First-principles data

Compound  System  Theory  Remark  (+2/+1) charge transition level above the Si VBM [eV]  (+2/0) charge transition level above the Si VBM [eV]  (+1/0) charge transition level above the Si VBM [eV]
regular Si-Si bond with added H and Cl near the interface of SiO2 on Si(001) (model 2)  z = 1.9 Å into Si, with z = 0 at interface 1  HISS  one site in one model; one charge is only metastable; the same calculation in HSE06 missed its lab check  -0.23  -0.86  -1.50